Q: What does r²SCAN with HSE06 band edges give for an Ag interstitial (Agᵢ) in HfZrO₄ (hafnium zirconium oxide) [P2₁] (ordered alloy) (remark: a lower state may be missing; less sure for a partly filled d or f shell; the carriers may be the host's own; the host's gap may be too narrow)?
A: The (+3/+2) CTL above the VBM is 0.96 eV, the (+3/+2) CTL below the CBM is 4.74 eV, the (+2/+1) CTL above the VBM is 1.42 eV and the (+2/+1) CTL below the CBM is 4.29 eV.